Calculated properties

* cubic cobalt monosilicide [P2₁3, #198], Ir-for-Si substitution (IrSi): PBEsol + defect scattering theory (remark: not checked against measurements; only the initial slope, as a whole at.% may add far less; it's magnetic in only some functionals) residual resistivity per atomic percent in the dilute limit 648 μΩ cm per at.%
* an isolated pair of neutral Zn and Ta atoms, lowest electronic state found, relative to the separate atoms: scalar-relativistic Hartree-Fock (remark: not checked against measurements; lacks spin-orbit coupling, which matters here) E_int at R = 1 Å 159.4 eV, E_int at R = 1.1 Å 101.2 eV, E_int at R = 1.2 Å 65.52 eV, E_int at R = 1.3 Å 43.34 eV, E_int at R = 1.4 Å 29.31 eV, E_int at R = 1.5 Å 20.24 eV
* gas-phase reaction CuCp(C2Me2) → CuCp + butyne, C2Me2: 2-butyne, butyne: 2-butyne: a collision-limit estimate on r2SCAN-D4//PBE0-D3(BJ) (remark: not checked against measurements) log10 k_∞ (s⁻¹), upper bound, 200 °C -6.1, log10 k_∞ (s⁻¹), upper bound, 300 °C -2.1, log10 k_∞ (s⁻¹), upper bound, 400 °C 0.7
* the gas-phase ion-pair formation e⁻ + TiOF2 → TiOF⁺ + F⁻ + e⁻: r2SCAN-D4//ωB97X-D3(BJ) (remark: not checked against measurements) thermochemical threshold at 0 K 10.89 eV
* (111) face of bare copper, ordered monolayer of the thiol C11H25NS (R-SH → RS* + ½ H2, R = 11-aminoundecyl), areal density 3.64 nm⁻², 1-molecule supercell: rev-vdW-DF2 (remark: this kind of calculation missed its lab check; without the metal adatoms that real thiolates bind) coating thickness t (highest atom of the surface before coating to highest atom of the monolayer, H ignored) 11.1 Å
* near-interface Si dangling bond with two O and one Si back-bonds at SiO₂ on Si(001) (model 2), 0.9 Å deep in a-SiO₂, measured from interface 1: HSE06 (remark: one site in one model; one charge is only metastable; a nearby site is lower; a lower state of another sort isn't counted; this method missed its lab check) E_t − E_v (0/-1), Si 1.31 eV
* bixbyite indium sesquioxide [Ia3̄, #206], In-site vacancy neighboring a Zr-for-In substitution (VIn–ZrIn), in the lowest-lying minimum on its diffusion path: r2SCAN (remark: a rival form or path lies close; not checked against measurements) lowest principal elastic dipole moment at charge -2 and E_F = E_v (positive sign: defect expands the lattice) 2.6 eV, elastic dipole tensor, middle principal component, q = -2, E_F at VBM, positive if the defect expands the lattice 3.6 eV, largest eigenvalue of the defect force-dipole tensor at charge -2, with the Fermi level at the valence band edge (positive when the defect expands the lattice) 8.8 eV
* Ti(CH₃C(CH₂)CH₃)Br₃* dissociation to TiBr₃* and CH₃C(CH₂)CH₃* on Al-terminated Al₃Ti(110): RPBE//rev-vdW-DF2 (remark: this method puts whole depositions too far uphill; the program warned about an electronic state) ΔE_r (each adsorbed species calculated separately) -0.43 eV
* Ru [P63/mmc], cleavage through a sheet of interstitial B in the (0001) plane, 3.95 B per nm² or 1 per 4 primitive cells of the plane, neutral cell, cut between atomic planes 2.13 Å apart: r2SCAN (remark: not checked against measurements) W_sep(with B) − W_sep(pure) per B atom for rigid cleavage -0.60 eV, peak tensile stress in unrelaxed cleavage 38.1 GPa, relative change in peak traction with respect to the pure crystal -3.9 %
* single Al adatom at an A-type step on Al(111) with 50% Si in the edge row, at every other site: r2SCAN+rVV10 (remark: this method missed its lab check on metal adatoms; the adatom is metastable, as it's lower once it enters or rearranges the surface; the added element's arrangement is assumed) adsorption energy at the step foot, relative to the free atom (negative = bound) -3.540 eV
* polar orthorhombic (Pca21) Hf0.5Zr0.5O2 with Be on 9.38% of the cation sites and compensating vacancies on 4.69% of the O sites, stress-free, one quasi-random Zr15Hf14Be3O61 cell: LDA (remark: not checked against measurements) theoretical E_g (counting any defect levels) 3.83 eV
* complexation reaction [BF(OH)₂(H₂O)] + HF ⇌ [BF₂(OH)(H₂O)] + H₂O in aqueous medium: ωB97M-V/SMD//B3LYP-D4 with 12 explicit outer waters (remark: not checked against measurements, and ωB97M-V/SMD's mean absolute error on binding constants is 1.8 log units) log K at 25 °C 3.9, standard free energy of reaction (ΔG°_r, 25 °C) -22.1 kJ mol⁻¹